Calculated properties

## SbSeO (C2), free-standing 2D crystal, 1 layer
DFT-PBEsol results
average electron effective mass: 0.57 m₀

## Mo3TaTi2(1 1 0) (P4mm), 6.7 Å film
BEEF-vdW results
average DOS within approximately ±0.2 eV of the Fermi level: 1.063 states/eV per atom

## Co2Sc7S2(0 1 0) (Imm2), 13.5 Å film
DFT-r2SCAN results
average nearest-neighbor distance: 2.535 Å
geometric slab thickness excluding atomic radii: 12.21 Å
minimum interatomic distance: 2.398 Å

## barium metavanadate(0 1 0) (C2/m), 7.5 Å film
HISS results
calculated E_g (direct): 5.335 eV

## Mo2WNb3, thin film exposing the (010) face, about 8 Å thick ({100} on the underlying tetragonal axes)
DFT-PBEsol results
vacuum work function: 3.93 eV

## CaSi2O5 (P-1), Sb dopant on a Si site (site 5 of 5), 1 in 8
DFT-PBEsol results
substitution energy E_sub: 6.92 eV

## Ga5AuTi6(0 0 1) (Immm), 17.7 Å film
DFT-r2SCAN results
average nearest-neighbor distance: 2.753 Å
geometric slab thickness excluding atomic radii: 16.05 Å
minimum interatomic distance: 2.725 Å

## Ag3Pt (I4/mmm)
DFT-r2SCAN results
E_form: -0.01 eV/atom

## Pt14CrNb (P-1)
DFT-PBEsol results
net magnetic moment μ: 0.11 μ_B/atom

## Ag6Pd7 (R-3m)
DFT-r2SCAN results
lattice parameter along the a axis: 5.225 Å
c-axis lattice parameter: 27.46 Å

## Au4KFrP2 (I-4m2), neutral interstitial P, 32-atom cell, from the pure elements
PET-MAD-S 1.6 (machine-learned potential) results
remark: doubtful: it relaxed to a cell whose proportions differ from the given one's by over 8%
E_form: 1.56 eV

## ZnFrAs(11-20) (P-6m2), 10.6 Å film
r2SCAN+SOC results
CBM depth below vacuum: 2.13 eV

## ordered In0.4Al0.6P (C2)
DFT-PBEsol results
remark: without LO-TO splitting
ω_max(Γ): 436 cm⁻¹

## ordered Cd0.2Hg0.8S0.2Se0.8 (I-4m2)
Stillinger-Weber (force field) results
bulk modulus K: 55 GPa

## Ga5PdPtCa(0 1 0) (Imm2), 11.0 Å film
SevenNet-l3i5 (machine-learned potential) results
surface energy per unit area: 0.67 J m⁻²

## SrGaSiH (P3m1), Al substituting for Ga, 1 in 9
SevenNet-0 (machine-learned potential) results
substitution energy E_sub: -0.09 eV